Calculated properties

crystal & symmetry & case & functional & energy relative to the unstrained structure [meV/atom] & average in-plane normal stress (+ tensile, − compressive) [GPa] \\
\hline
Zn3STe2 & Cm & -3% biaxial strain in the (010) plane & Stillinger-Weber (force field) & 20.66 & -4.456 \\
TlBPAs & R3m & -2% biaxial strain in the (11-20) plane & PET-OMAD-S (machine-learned potential) & 7.264 & -2.934 \\